Simulation summary

Ba2InCmTe5 (No. 36) / r²SCAN+rVV10 / largest on-site spin moment (sphere-integrated) 6.81 μB / energy of the lowest competing magnetic order relative to the lowest altermagnetic order -1.6 meV per magnetic atom
chromium arsenide Cr2As (No. 129) / r2SCAN meta-GGA / largest on-site spin moment (sphere-integrated) 3.34 μB; vs experiment: ordered moment 1.34 μB (Cu2Sb type, for Cr, site M(II))
iron palladium antimonide Fe2Pd9Sb (No. 123) / r2SCAN meta-GGA / largest on-site spin moment (sphere-integrated) 3.62 μB
copper magnesium manganese oxide CuMgMn3O8 (No. 8) / r²SCAN+U / largest on-site spin moment (sphere-integrated) 2.64 μB
scandium iron carbide ScFeC (No. 65) / r2SCAN meta-GGA / largest on-site spin moment (sphere-integrated) 1.98 μB
gadolinium copper antimonide GdCuSb2 (No. 129) / r2SCAN meta-GGA / largest on-site spin moment (sphere-integrated) 7.09 μB
CaMgMnO4F (C2/c) / r²SCAN+U / largest on-site spin moment (sphere-integrated) 1.56 μB
bismuth indium chromium sulfide BiIn2CrS6 (No. 11) / r²SCAN+rVV10 / largest on-site spin moment (sphere-integrated) 2.65 μB